DFT results

bare Ir(111), surface Ir atom (bonded to 9 Ir, and to N of the adsorbate; 0.1 Å above the adsorbate-free surface's top heavy atom) beside intact adsorbed aniline, coverage 0.98 per nm²; RPBE ΔSCF on r2SCAN+rVV10 geometries (remark: its lab check passed, but had no case like this); iridium 4f7/2 electron binding energy below the Fermi level after calibration against a single experimental peak: 60.64 eV; ΔBE(Ir 4f7/2) vs. the substrate peak: -0.17 eV